We ran r²SCAN on Ti6Fe5Rh in Cmmm, no. 65 and found that its μ_0M_s is 0.088 T and its spin polarisation at the Fermi level is 49 %. When BaYCo4P4 in P4/mmm, no. 123 is calculated with r²SCAN, the μ_0M_s is 0.22 T and the spin polarisation at the Fermi level is -9 %.